harmonic transition-state theory on RPBE//rev-vdW-DF2 run on HCOOH* → HCOO* + H* on Ru(0001) already carrying 2.0 × 10¹⁴ CH2CHCHCH2/cm², periodic surface cell of 1.02 square nanometres (remark: any barrier to entering the layer is left out) finished: log₁₀ of the reaction probability per gas-surface collision at 300 °C, without blocking by the layer = -3.7
DFT-r2SCAN run on orthorhombic ZrSi2 (zirconium disilicide) (space group Cmcm), vacancy-mediated migration of Rh, Si-site substitution with a V_Si partner, c < a < b setting (remark: this method missed its lab check) finished: extrinsic diffusion activation energy (fixed vacancy concentration) = 1.74 eV
r2SCAN+rVV10 run on bare (110)-oriented Mo, band of the C-H stretch of CH3 bonded to C (the higher in wavenumber of 2 such; one mode per cell) at the reacting site before the step Et* + H* → C2H6 (earlier: C2H6 dissociates at a bond to H), slab model with a cell area of 1.1 nm² (remark: such values missed their lab check in r2SCAN+rVV10) finished: harmonic wavenumber = 3039 1/cm, 0→1 transition wavenumber (Morse oscillator estimate) = 2908 1/cm, harmonic freq. (deuterated, H → D) = 2206 1/cm
RPBE//rev-vdW-DF2 run on (CH3)3CNH2(ads) on Rh(111) with an initial EtCp coverage of 1.9 per nm², periodic surface cell of 1.57 square nanometres (remark: the same calculation in rev-vdW-DF2 missed its lab check on clean surfaces; the clean surface's cell may differ in width) finished: adsorption energy difference from the bare surface (positive if weaker) = 0.14 eV
optB88-vdW//rev-vdW-DF2 run on reaction TiI4(g) + 4 SiH2Cl2(g) → TiSi2(s) + SiCl2(g) + SiI2(g) + 6 HCl(g) + 2 HI(g) (remark: this method missed its lab check, putting depositions too far uphill) finished: electronic reaction energy ΔEr = 9.26 eV, Gibbs free energy of reaction at 200 °C and 1 bar partial pressure of each gas = 5.86 eV, Gibbs free energy of reaction at 300 °C and 1 bar partial pressure of each gas = 5.22 eV, Gibbs free energy of reaction at 400 °C and 1 bar partial pressure of each gas = 4.57 eV
DFT-PBEsol run on diamond-cubic germanium (space group Fd-3m), C-Al pair (C_{Ge}–Al_{Ge}), experimental lattice constants, q = -1, C_3v point group finished: defect bond length d_Al-C from a single-k-point calculation in the 64-site supercell = 2.059 angstrom
DFT-r2SCAN run on sapphire (aluminium oxide), Te atom occupying an O lattice site, most stable geometry for each charge state (remark: not checked against measurements) finished: relaxation volume of the defect with charge 0 = 28.7 Å^3, slope of the defect formation energy versus biaxial strain in the (001) plane (tensile positive) for charge state 0 = -731 meV/%, strain derivative of the defect formation energy for uniaxial stress along [100] (tensile strain positive), charge state 0, minimum over defect orientations = -280 meV/%, highest slope of formation energy vs. tensile strain among defect orientations, uniaxial stress along [100], charge 0 = -247 meV/%
r2SCAN molecular dynamics run on uncovered Cu(111) substrate, one impact of a neutral 25 eV Xe atom, incident perpendicular to a 0 K slab, targeted 0.1 Å from the uppermost Cu atom, undeflected path passing 0.10 Å from a top Cu atom and 1.36 Å from one 2.1 Å below the top, at the instant of peak force on the projectile (remark: one trajectory, not a mean) finished: projectile force F_proj = 36.1 eV/Å, projectile–Cu nearest-neighbor distance = 1.72 angstrom, instantaneous penetration depth of the projectile from the topmost host atom (negative above it) = -1.56 angstrom, projectile's kinetic energy = 11.74 eV